r²SCAN run on CuPS3 (P42/mnm, tetragonal), at 4 GPa finished: harmonic average of the effective mass of holes over crystal directions = 1.348 m0
r²SCAN run on PtGe3SSe3 (Cm, monoclinic) (remark: doubtful: it relaxed to a cell whose proportions differ from the given one's by over 8%) finished: harmonic average of the effective mass of holes over crystal directions = 0.683 m0, modulus of rigidity (Hill average) = 8.72 GPa, polycrystalline Young's modulus (Hill) = 22.43 GPa, Poisson's ratio ν_H in the Hill approximation = 0.286, aggregate compressional wave velocity V_P = 2.259 km s⁻¹
LDA run on CaAu2GeS2Se2 (C2, monoclinic) finished: harmonic average of the effective mass of holes over crystal directions = 0.624 m0
PBEsol+D3(BJ) run on Sn3S2Se4 (P3m1, trigonal) finished: harmonic average of the effective mass of holes over crystal directions = 0.587 m0
PBEsol+D3(BJ) run on C6H8O4 (P1, triclinic), at 2 GPa finished: harmonic average of the effective mass of holes over crystal directions = 3.572 m0
LDA run on Zn2HgSe3 (P1, triclinic), at the lattice parameters of Zn2HgS3 finished: harmonic average of the effective mass of holes over crystal directions = 0.564 m0
GGA-PBEsol run on Pb3CdTe4 (R-3m, rhombohedral), (0001) biaxial strain, ε_∥ = +2.4%, ε_⊥ = 0 finished: harmonic average of the effective mass of holes over crystal directions = 0.245 m0, elastic strain energy = 11.29 meV atom⁻¹, average of the two in-plane principal stresses (tension taken as positive) = 2.257 GPa
AK13 run on Ga3Al4P6N (R3m, rhombohedral) finished: harmonic average of the effective mass of holes over crystal directions = 0.447 m0
GGA-PBEsol run on SrPO3 (I4/mmm, tetragonal) (remark: doubtful) finished: harmonic average of the effective mass of holes over crystal directions = 0.724 m0
r²SCAN run on PbCdS2 (P3m1, trigonal), at 0.5 GPa (remark: doubtful) finished: harmonic average of the effective mass of holes over crystal directions = 0.698 m0
rMS-RPBEl run on PbTi2GeO6 (Fm-3m, cubic), at 8 GPa finished: harmonic average of the effective mass of holes over crystal directions = 0.422 m0
WC run on MgHgZn3S5 (Imm2, orthorhombic), at the lattice parameters of MgHgZn3Se5 finished: harmonic average of the effective mass of holes over crystal directions = 0.410 m0